Simulation summary

| crystal | symmetry | theory | result |
|---|---|---|---|
| BaCaF$_7$V | P2$_1$/c | r²SCAN+U | quadrupole coupling size (Ca) 2.49 MHz; highest NQR line (Ca) 0.525 MHz; field gradient Vzz (V) -9.36 ×10²¹ V/m²; field gradient's asymmetry (V) 0.35; quadrupole coupling size (V) 11.8 MHz; highest NQR line (V) 2.49 MHz |
| Ba5Pd2Bi | I4/mcm | r2SCAN | quadrupole coupling size (Bi) 20.6 MHz; highest NQR line (Bi) 3.44 MHz |
| Ca$_2$Cu$_3$Sn$_4$Zn | P$\bar{4}$m2 | r2SCAN | quadrupole coupling size (Zn) 4.82 MHz; highest NQR line (Zn) 1.45 MHz |
| PtCuAuIn | I-4m2 | r2SCAN | quadrupole coupling size (In) 80.7 MHz; highest NQR line (In) 13.5 MHz |